First-principles data

r2SCAN meta-GGA gives the (100) surface plane of NdCrOSe2 (C2/m) (terminated by a half-occupied layer of Se over O and, on the other side, terminated by a half-occupied layer of Se over Se and 2 Cr) a surface energy averaged over both terminations of 1.01 J/m^2 and a directionally averaged mean tensile surface stress f of 0.7 N/m.